DFT results

## amorphous InGaZnO4 cooled from the melt at 270 K/ps, Zn atom (bonded to 5 O; 3.71 Å from the defect) at an O vacancy (charge +2; the missing O was bonded to 1 In, 1 Ga and 1 Zn; nearest metals Ga at 1.7 Å, Zn at 2.4 Å, In at 2.9 Å, Zn at 3.1 Å and In at 3.6 Å)
HSE06 on r2SCAN geometries results
remark: such values missed their lab check; a learned potential made the glass; the structure isn't a minimum in HSE06
⁶⁷Zn quadrupole coupling constant (C_Q): 7.7 MHz